Relaxed structures from a DFT study of the aqueous oxidation of the Si-B bond of SiH2(OH)-BH3⁻ (a cluster model of boron-doped silicon) by H2SO5; 3 further explicit waters, its parts already together, multistep oxidation

They can include metastable forms and fragments. Learned potentials proposed many of the starting structures.

The reactants' complex (1 B, 14 H, 9 O, 1 S and 1 Si atoms, charge -1, singlet), relaxed in B3LYP-D4 in a continuum of water:
26
pbc="F F F"
O 1.492 0.608 -1.289
Si 0.521 1.892 -2.038
B -0.889 2.579 -0.826
O -1.089 0.5 1.538
O -2.367 -0.157 1.569
S -2.241 -1.692 0.936
O -1.243 -2.374 1.747
O -3.603 -2.135 1.133
O -1.841 -1.52 -0.454
O 1.49 -2.065 1.337
O 0.778 -1.792 -1.323
O 2.107 0.595 1.187
H 1.75 0.698 -0.292
H 0.132 1.176 -3.29
H 1.599 2.838 -2.458
H -1.413 3.566 -1.344
H -0.358 2.886 0.244
H -1.742 1.699 -0.665
H -1.186 1.11 0.759
H 1.179 -0.395 -1.383
H 0.55 -2.21 1.591
H 2.006 -2.725 1.824
H 1.187 -2.06 -0.468
H -0.182 -1.755 -1.106
H 1.454 1.09 1.706
H 1.909 -0.359 1.365

The products' complex (1 B, 14 H, 9 O, 1 S and 1 Si atoms, charge -1, singlet), relaxed in B3LYP-D4 in a continuum of water:
26
pbc="F F F"
O 1.875 -0.486 1.522
Si 0.637 0.058 2.457
B 1.96 2.633 -0.168
O -0.796 0.066 1.618
O 1.687 1.178 -0.687
S 0.523 0.832 -1.658
O -0.739 1.021 -0.896
O 0.733 -0.579 -1.998
O 0.584 1.713 -2.814
O -1.932 -2.034 0.55
O 0.177 -2.836 -0.597
O -2.897 -0.62 -1.349
H 2.017 0.023 0.693
H 0.468 -0.906 3.561
H 0.911 1.426 2.949
H 2.837 2.493 0.682
H 2.353 3.328 -1.105
H 0.929 3.088 0.328
H -0.803 0.528 0.735
H -2.189 0.066 -1.297
H -1.544 -1.29 1.113
H -1.098 -2.45 0.084
H 0.045 -3.538 -1.253
H 0.416 -2.026 -1.114
H -2.428 -1.531 -0.201
H -3.727 -0.156 -1.156

An intermediate (1 B, 14 H, 9 O, 1 S and 1 Si atoms, charge -1, singlet), relaxed in B3LYP-D4 in a continuum of water:
26
pbc="F F F"
O -1.799 -1.214 0.543
Si -0.559 -2.305 0.554
B 1.343 -2.141 -0.567
O 0.89 0.543 1.475
O 0.53 1.677 2.283
S -1.052 2.098 2.004
O -1.829 0.89 2.259
O -1.114 2.538 0.618
O -1.204 3.143 2.991
O -1.824 0.791 -1.486
O 0.619 0.595 -2.696
O 2.051 1.612 -0.62
H -1.779 -0.458 1.181
H -0.078 -2.485 1.932
H -1.109 -3.475 -0.144
H 1.176 -3.163 0.097
H 1.253 -2.362 -1.754
H 2.279 -1.501 -0.147
H 0.377 -1.316 -0.347
H -1.617 1.468 -0.809
H -1.93 -0.021 -0.951
H -0.29 0.618 -2.301
H 0.846 -0.348 -2.74
H 1.553 1.268 -1.409
H 1.336 0.976 0.675
H 1.93 2.574 -0.643

An intermediate (1 B, 14 H, 9 O, 1 S and 1 Si atoms, charge -1, singlet), relaxed in B3LYP-D4 in a continuum of water:
26
pbc="F F F"
O 0.913 -1.077 2.766
Si 1.314 -1.27 1.145
B 0.446 -2.782 -0.292
O -0.211 -0.332 0.551
O -0.077 1.055 0.96
S -1.374 1.501 1.886
O -1.358 0.615 3.041
O -2.553 1.328 1.047
O -1.011 2.876 2.151
O -0.529 0.265 -1.917
O 1.796 1.37 -2.138
O -2.423 1.964 -1.643
H 0.144 -0.51 2.968
H 2.186 -0.167 0.634
H 2.349 -2.325 1.402
H 1.279 -1.903 -0.605
H 1.013 -3.857 -0.32
H -0.533 -2.628 -0.996
H 0.082 -2.607 0.894
H -1.263 0.988 -1.882
H -0.446 -0.09 -0.958
H 0.367 0.72 -2.088
H 2.241 1.105 -1.315
H 2.351 1.013 -2.85
H -2.148 2.886 -1.768
H -2.555 1.86 -0.672

An intermediate (1 B, 14 H, 9 O, 1 S and 1 Si atoms, charge -1, singlet), relaxed in B3LYP-D4 in a continuum of water:
26
pbc="F F F"
O 0.487 0.021 -1.66
Si -0.558 -1.433 -1.717
B -2.379 -1.776 -0.527
O 0.435 -2.186 -0.43
O 0.358 -1.541 0.879
S 1.853 -1.028 1.333
O 1.526 -0.441 2.62
O 2.251 -0.046 0.314
O 2.717 -2.184 1.379
O -0.352 2.381 -1.594
O 1.215 2.717 0.554
O -0.089 1.871 2.843
H 0.074 0.987 -1.705
H 0.089 -2.455 -2.591
H -1.439 -0.744 -2.709
H -1.899 -2.575 -1.372
H -1.594 -0.797 -0.406
H -3.41 -1.33 -0.984
H -2.394 -2.353 0.539
H -1.291 2.432 -1.354
H 0.154 2.624 -0.766
H 0.708 2.55 1.384
H 1.723 1.891 0.439
H 0.44 1.045 2.861
H 1.227 0.037 -0.99
H 0.148 2.335 3.66
